Crystal, Space group, Method, S K-edge linear dichroism [Mb], Redshift of the first sulfur K-edge peak from the conduction band onset by the Bethe-Salpeter equation [eV]
monoclinic SnCdCu₂Te₃S, Cm, BSE on r²SCAN, 0.39, 0.0
rhombohedral In₃ScS₆, R3, BSE on r²SCAN, 0.08, -0.1